Calculated properties

optB88-vdW predicts that Lu₂In₂Se₅S (space group #8) has a theoretical band gap Eg of 0.4 eV.
GGA-PBEsol gives VRh intermetallic (space group #10) (-1% isotropic strain within the (001) plane) a frequency of the lowest Γ-point optical mode (negative values denote imaginary frequencies) of 115.2 cm⁻¹.
HSE12s predicts that Ba₃Bi₂ intermetallic (space group #164) has an atomic volume of 47 Å³ per atom.
GGA-PBEsol predicts that NaAlAsH (space group #186) (external pressure of 6 GPa) has an atomic volume of 16 Å³ per atom.
r²SCAN predicts that Ti₄LiCu intermetallic (space group #65) has a lattice parameter a of 4.124 Å, a unit-cell edge length b of 11.01 Å, a c-axis lattice parameter of 4.150 Å, a density ρ of 4.618 g/cm^3, a mean nearest-neighbor separation of 2.746 Å and a mean Li–neighbor distance (12 nearest neighbors) of 2.812 Å.
PET-OMat-S (machine-learned potential) predicts that CaPd₃ZnAl intermetallic (space group #10) (keeping the CaNi₃ZnAl lattice) (remark: without LO-TO splitting) has a highest phonon wavenumber at q = 0 (without LO–TO splitting) of 416 cm⁻¹.
DD-r2SCANH predicts that V₄I₅Br₃ (space group #8) (remark: not the ground state) has a largest atomic spin magnetic moment of 2.758 μ_B.
PET-OMAD-S (machine-learned potential) gives CaCdAgIn intermetallic (space group #216) a bulk modulus B0 of 53 GPa.
GGA-PBEsol gives zinc sulfide (ZnS) (space group #156) (+1% isotropic strain within the (10-10) plane) a frequency of the lowest Γ-point optical mode (negative values denote imaginary frequencies) of 27.24 cm⁻¹.
HSE06+D3(BJ) predicts that CTe2 (space group Pa-3) (at 3 GPa) has a theoretical band gap Eg of 0.8 eV.
r²SCAN predicts that Cd₂SnSe₂S₂ (space group #42) has an E_form of -0.6 eV atom⁻¹.
GGA-PBEsol predicts that CsNO2 (space group Imm2) has a theoretical direct band gap of 2.530 eV.